Computed values

GGA-PBEsol predicts that BaGaBO<sub>3</sub>H<sub>2</sub> [P6<sub>3</sub>/m] has a lattice constant a of 5.043 Å and a unit-cell edge length c of 8.636 Å.
SevenNet-0 (machine-learned potential) predicts that AuAg [R-3m] has an average volume per atom of 18.1 Å3/atom.
GGA-PBE gives a (110)-oriented pyrite-type CoTe<sub>2</sub> surface (8.9 Å slab) a γ<sub>surf</sub> of 0.54 J/m2.
HSE predicts that VCo<sub>3</sub>N [P4/mmm] has a magnetization M of 1.16 μB/atom.
PET-OMat-S (machine-learned potential) predicts that WTe<sub>2</sub> [Pmn2<sub>1</sub>] (remark: doubtful: it includes the strain energy of another functional's geometry) has an E<sub>form</sub> of -0.07 eV per atom. As measured, it has a formation enthalpy of -38 kJ/mol, or -0.131 eV/atom (single crystal, 298.15 K, fluorine combustion calorimetry).
r2SCAN+D3(BJ) gives a sheet of 2H-GaS (layer count 1) a ⟨d<sub>NN</sub>⟩ of 2.327 Å, a separation of the outermost nuclei along the surface normal of 4.582 Å and a lattice constant a of 3.578 Å.
HSE06@PBE predicts that the (100) surface of HfGeO4 [Cmmm] (9.8 Å film) has a CBM depth below vacuum of 6.82 eV.
r2SCAN+rVV10 predicts that a (11-20)-oriented Ni<sub>3</sub>Cu<sub>3</sub>Al<sub>2</sub> surface [R-3m] (4.1 Å slab) (remark: doubtful: it includes the strain energy of another functional's geometry) has a γ<sub>surf</sub> of 2.11 J/m2.
GGA-PBEsol gives a (100)-oriented TaNbO<sub>5</sub> surface [Pmn2<sub>1</sub>] (7.6 Å slab) (remark: doubtful: it includes the strain energy of another functional's geometry) a γ<sub>surf</sub> of 0.71 J/m2.
r²SCAN gives neutral vanadium on the Ta site in TaV<sub>4</sub>Mo [F-43m] (24-atom supercell, elemental reference states) (remark: doubtful: it includes the strain energy of another functional's geometry) an E<sub>f</sub> of 0.67 eV.
GGA-PBEsol predicts that Li<sub>2</sub>CrO<sub>4</sub> [Cmcm] has a computed maximum gap around the Fermi energy of 2.473 eV and a computed HOMO-LUMO gap of 2.473 eV.
HSE predicts that the (11-20) surface of ScGaN2 [P3m1] (10.2 Å film) has a computed energy gap of 2.90 eV.
r²SCAN predicts that a (110)-oriented MnNiAs surface [F-43m] (8.0 Å slab) has a density of states within about 0.2 eV of the Fermi energy of 0.403 states/eV per atom, a spin polarisation of the electronic states near the Fermi level of 62.41 % and a largest local spin magnetic moment μ<sub>spin</sub> of 4.094 μB.
PBE0@PBE predicts that a sheet of MoSeTe [P-3m1] (layer count 1) has a computed minimum vertical band gap of 2.638 eV.
DFT-LDA gives In substituting for Zr in ZrWS4 [P-6m2] (1 in 4) a density of states within about 0.4 eV of the Fermi energy of 0.194 states/eV per atom.
GGA-PBE predicts that a (100)-oriented β-InGaO<sub>3</sub> surface (12.7 Å slab) has a CBM depth below vacuum of 4.81 eV.